neodymium platinum germanide NdPt₄Ge₁₂ in Im-3, cubic | r2SCAN | platinum electric field gradient (V_zz) 8.36 ×10²¹ V/m² | platinum electric field gradient (EFG) asymmetry parameter 0.00
TaMoRhPt intermetallic in Pmmm, orthorhombic | r2SCAN | tantalum electric field gradient (V_zz) 2.75 ×10²¹ V/m² | tantalum electric field gradient (EFG) asymmetry parameter 0.77 | size of the Ta NMR quadrupolar coupling C_Q 211 MHz | Ta NQR frequency ν_NQR (highest line) 42.3 MHz | molybdenum electric field gradient (V_zz) 2.92 ×10²¹ V/m² | molybdenum electric field gradient (EFG) asymmetry parameter 0.24
La₂Ir₃PtSn₄ intermetallic in P-4m2, tetragonal | r2SCAN | platinum electric field gradient (V_zz) 4.37 ×10²¹ V/m² | platinum electric field gradient (EFG) asymmetry parameter 0.00
Y₂Fe₃Ir intermetallic in P6₃/mmc, hexagonal | r2SCAN | iridium electric field gradient (V_zz) -18.3 ×10²¹ V/m² | iridium electric field gradient (EFG) asymmetry parameter 0.00
Nb₃Au intermetallic in Cmmm, orthorhombic | r2SCAN | gold electric field gradient (V_zz) -16.6 ×10²¹ V/m² | gold electric field gradient (EFG) asymmetry parameter 0.74 | size of the Au NMR quadrupolar coupling C_Q 219 MHz | Au NQR frequency ν_NQR (highest line) 119 MHz
Ca6RhAu2 in P-62m | r2SCAN | gold electric field gradient (V_zz) 1.54 ×10²¹ V/m² | gold electric field gradient (EFG) asymmetry parameter 0.00 | size of the Au NMR quadrupolar coupling C_Q 20.4 MHz | Au NQR frequency ν_NQR (highest line) 10.2 MHz
Sc₄AgAu₂Ga intermetallic in R-3m, rhombohedral | r2SCAN | gold electric field gradient (V_zz) 0.49 ×10²¹ V/m² | gold electric field gradient (EFG) asymmetry parameter 0.00 | size of the Au NMR quadrupolar coupling C_Q 6.53 MHz | Au NQR frequency ν_NQR (highest line) 3.27 MHz
ScIr2PdB in P4/mmm | r2SCAN | iridium electric field gradient (V_zz) 18.4 ×10²¹ V/m² | iridium electric field gradient (EFG) asymmetry parameter 0.96
Pb5AuCl12 in C2/m | r²SCAN+rVV10 | gold electric field gradient (V_zz) 4.49 ×10²¹ V/m² | gold electric field gradient (EFG) asymmetry parameter 0.39 | size of the Au NMR quadrupolar coupling C_Q 59.4 MHz | Au NQR frequency ν_NQR (highest line) 30.4 MHz
BaLaAuTeSe₂ in Cmcm, orthorhombic | r²SCAN+rVV10 | gold electric field gradient (V_zz) 5.61 ×10²¹ V/m² | gold electric field gradient (EFG) asymmetry parameter 0.77 | size of the Au NMR quadrupolar coupling C_Q 74.2 MHz | Au NQR frequency ν_NQR (highest line) 40.6 MHz
La8IrAl2 in C2/m | r2SCAN | iridium electric field gradient (V_zz) 22.4 ×10²¹ V/m² | iridium electric field gradient (EFG) asymmetry parameter 0.12 | size of the Ir NMR quadrupolar coupling C_Q 442 MHz | Ir NQR frequency ν_NQR (highest line) 222 MHz
thorium osmium hydride ThOsH₆ in R-3m, rhombohedral | r2SCAN | osmium electric field gradient (V_zz) -2.50 ×10²¹ V/m² | osmium electric field gradient (EFG) asymmetry parameter 0.00
MgMnPt₂ intermetallic in Cmmm, orthorhombic | r2SCAN | platinum electric field gradient (V_zz) 19.0 ×10²¹ V/m² | platinum electric field gradient (EFG) asymmetry parameter 0.02
Y3Ir2PtZn3 in P-62m | r2SCAN | iridium electric field gradient (V_zz) 23.6 ×10²¹ V/m² | iridium electric field gradient (EFG) asymmetry parameter 0.00 | size of the Ir NMR quadrupolar coupling C_Q 467 MHz | Ir NQR frequency ν_NQR (highest line) 233 MHz
platinum rhodium telluride PtRh₃Te₈ in C2/m, monoclinic | r²SCAN+rVV10 | platinum electric field gradient (V_zz) 6.53 ×10²¹ V/m² | platinum electric field gradient (EFG) asymmetry parameter 0.25
Sc₅Ir₄Au intermetallic in P4/mmm, tetragonal | r2SCAN | gold electric field gradient (V_zz) 6.50 ×10²¹ V/m² | gold electric field gradient (EFG) asymmetry parameter 0.00 | size of the Au NMR quadrupolar coupling C_Q 86.0 MHz | Au NQR frequency ν_NQR (highest line) 43.0 MHz
strontium yttrium gold sulfide SrYAuS₃ in Cmcm, orthorhombic | r2SCAN | gold electric field gradient (V_zz) 13.4 ×10²¹ V/m² | gold electric field gradient (EFG) asymmetry parameter 0.98 | size of the Au NMR quadrupolar coupling C_Q 177 MHz | Au NQR frequency ν_NQR (highest line) 102 MHz
CaMgPtGa in C2/m | r2SCAN | platinum electric field gradient (V_zz) 11.8 ×10²¹ V/m² | platinum electric field gradient (EFG) asymmetry parameter 0.20
K₃Hg(NO₂)₄(NO₃) in Pnma, orthorhombic | r2SCAN | mercury electric field gradient (V_zz) 9.80 ×10²¹ V/m² | mercury electric field gradient (EFG) asymmetry parameter 0.45 | size of the Hg NMR quadrupolar coupling C_Q 91.7 MHz | Hg NQR frequency ν_NQR (highest line) 47.4 MHz
Nb₂FePt intermetallic in P4/mmm, tetragonal | r2SCAN | niobium electric field gradient (V_zz) -0.50 ×10²¹ V/m² | size of the Nb NMR quadrupolar coupling C_Q 3.84 MHz | Nb NQR frequency ν_NQR (highest line) 0.640 MHz
Na5HgF8 in I-4 | r2SCAN | mercury electric field gradient (V_zz) -9.76 ×10²¹ V/m² | mercury electric field gradient (EFG) asymmetry parameter 0.01 | size of the Hg NMR quadrupolar coupling C_Q 91.3 MHz | Hg NQR frequency ν_NQR (highest line) 45.7 MHz
bismuth iridium chloride BiIrCl₆ in C2, monoclinic | r²SCAN+rVV10 | iridium electric field gradient (V_zz) -2.09 ×10²¹ V/m² | iridium electric field gradient (EFG) asymmetry parameter 0.80
Ba₄Pd₂Pt intermetallic in I-42d, tetragonal | r2SCAN | platinum electric field gradient (V_zz) -11.3 ×10²¹ V/m² | platinum electric field gradient (EFG) asymmetry parameter 0.00
Na5OsO6 in C2/m | r2SCAN | osmium electric field gradient (V_zz) 14.0 ×10²¹ V/m² | osmium electric field gradient (EFG) asymmetry parameter 0.11 | size of the Os NMR quadrupolar coupling C_Q 291 MHz | Os NQR frequency ν_NQR (highest line) 146 MHz
Ba₂CaPt intermetallic in Pnna, orthorhombic | r2SCAN | platinum electric field gradient (V_zz) 6.79 ×10²¹ V/m² | platinum electric field gradient (EFG) asymmetry parameter 0.38
Sc₅PtZn₄ intermetallic in P4/mmm, tetragonal | r2SCAN | platinum electric field gradient (V_zz) -9.55 ×10²¹ V/m² | platinum electric field gradient (EFG) asymmetry parameter 0.00
Zr₂Pt₂Au intermetallic in P4/mbm, tetragonal | r2SCAN | platinum electric field gradient (V_zz) 25.6 ×10²¹ V/m² | platinum electric field gradient (EFG) asymmetry parameter 0.12
C₄H₁₀HgS₂ in C2/c, monoclinic | r²SCAN+rVV10 | mercury electric field gradient (V_zz) -65.2 ×10²¹ V/m² | mercury electric field gradient (EFG) asymmetry parameter 0.02 | size of the Hg NMR quadrupolar coupling C_Q 610 MHz | Hg NQR frequency ν_NQR (highest line) 305 MHz
Mg₂AuGa₂ intermetallic in C2/m, monoclinic | r2SCAN | gold electric field gradient (V_zz) -13.7 ×10²¹ V/m² | gold electric field gradient (EFG) asymmetry parameter 0.47 | size of the Au NMR quadrupolar coupling C_Q 181 MHz | Au NQR frequency ν_NQR (highest line) 93.8 MHz
iridium telluride IrTe₅ in C2/m, monoclinic | r²SCAN+rVV10 | iridium electric field gradient (V_zz) 9.64 ×10²¹ V/m² | iridium electric field gradient (EFG) asymmetry parameter 0.84 | size of the Ir NMR quadrupolar coupling C_Q 190 MHz | Ir NQR frequency ν_NQR (highest line) 106 MHz
yttrium iridium selenide Y₇IrSe₅ in Cmc2₁, orthorhombic | r²SCAN+rVV10 | iridium electric field gradient (V_zz) -27.2 ×10²¹ V/m² | iridium electric field gradient (EFG) asymmetry parameter 0.39 | size of the Ir NMR quadrupolar coupling C_Q 537 MHz | Ir NQR frequency ν_NQR (highest line) 275 MHz
La₃Cu₄Au₂ intermetallic in C2/m, monoclinic | r2SCAN | gold electric field gradient (V_zz) 29.8 ×10²¹ V/m² | gold electric field gradient (EFG) asymmetry parameter 0.14 | size of the Au NMR quadrupolar coupling C_Q 394 MHz | Au NQR frequency ν_NQR (highest line) 198 MHz